Calculated properties

With HSE06-D3//r2SCAN+rVV10, we obtain for SiH2 on mono-H-terminated Si(100)-(2×1), both dimer atoms carrying one H each (coverage 0.85 per nm², reacted: its Si on 2 Si, inserted into a surface bond, and in the surface 1 Si-Si bond opened) (remark: not checked against measurements; other products may be lower) a reactive adsorption energy from the gas (negative if exothermic) of -3.29 eV.

Calculations on AlMe2Cl adsorbed on α-quartz SiO2(0001) with 9.7 F per nm² (coverage 0.70 per nm², reacted: split into AlCH3FCl (with F from the surface, on F) and CH3 (on Si), 1 Al-C bond opened) with rev-vdW-DF2//r2SCAN+rVV10 (remark: not checked against measurements; counts from the monomer, though the vapour can be largely dimers; other products may be lower) yield a reactive adsorption energy from the gas (negative if exothermic) of -1.21 eV.